Q: What does r²SCAN give for Ag segregated at the Σ5 (210)[001] symmetric tilt grain boundary in fcc Rh (solute replacing Rh at 3.7 Å from the GB plane, coverage of 1 atom per 0.81 nm²) (remark: this method missed its lab check)?
A: The dopant or impurity segregation energy, bulk Rh substitutional site as zero (negative if trapped) is -0.11 eV.